1. TlCuSb2Te4 (space group No. 160): r²SCAN density ρ 6.74 g/cm³, energy relative to competing phases 24 meV/atom, cohesive energy E_c 2.67 eV per atom